Within ωB97M-V without VV10//ωB97X-D3(BJ), gaseous Te(NH2)(OtBu) (name: amido(tert-butoxo)tellurium) (remark: not checked against measurements) is found to have an orientationally averaged static electronic polarizability of 15.4 Å³.
gaseous As(OH)(OiPr)2 (name: hydroxydiisopropoxyarsine) was studied in ωB97M-V without VV10//ωB97X-D3(BJ) (remark: not checked against measurements), where its orientationally averaged static electronic polarizability equals 17.5 Å³.
gaseous Cr(CO)4(SMe2) (name: tetracarbonyl(dimethyl sulfide)chromium) was studied in ωB97M-V without VV10//ωB97X-D3(BJ) (remark: not checked against measurements), where its orientationally averaged static electronic polarizability equals 21.5 Å³.
gaseous Fe(chd)(CO)3 (name: tricarbonyl(1,3-cyclohexadiene)iron) was studied in ωB97M-V without VV10//ωB97X-D3(BJ) (remark: not checked against measurements), where its orientationally averaged static electronic polarizability equals 20.2 Å³.
gaseous Sc(iPr)Cl2 (name: dichloro(isopropyl)scandium) was studied in ωB97M-V without VV10//ωB97X-D3(BJ) (remark: not checked against measurements), where its orientationally averaged static electronic polarizability equals 14.9 Å³.
Within ωB97M-V without VV10//ωB97X-D3(BJ), gaseous Sc(NH2)(OiPr)2 (name: amidodiisopropoxoscandium) (remark: not checked against measurements) is found to have an orientationally averaged static electronic polarizability of 19.4 Å³.
Within ωB97M-V without VV10//ωB97X-D3(BJ), gaseous InCl2(iPr-amd) (name: dichloro(N,N'-diisopropylacetamidinato)indium) (remark: not checked against measurements) is found to have an orientationally averaged static electronic polarizability of 26.2 Å³.
Within ωB97M-V without VV10//ωB97X-D3(BJ), gaseous WCl4(OiPr)2 (name: tetrachlorodiisopropoxotungsten) (remark: not checked against measurements) is found to have an orientationally averaged static electronic polarizability of 29.5 Å³.
gaseous Hf(allyl)(NMe2)3 (name: (allyl)tris(dimethylamido)hafnium) was studied in ωB97M-V without VV10//ωB97X-D3(BJ) (remark: not checked against measurements), where its orientationally averaged static electronic polarizability equals 27.5 Å³.
Within ωB97M-V without VV10//ωB97X-D3(BJ), gaseous Mg(OH)(dmap) (name: (1-dimethylamino-2-propoxo)(hydroxo)magnesium) (remark: not checked against measurements) is found to have an orientationally averaged static electronic polarizability of 14.5 Å³.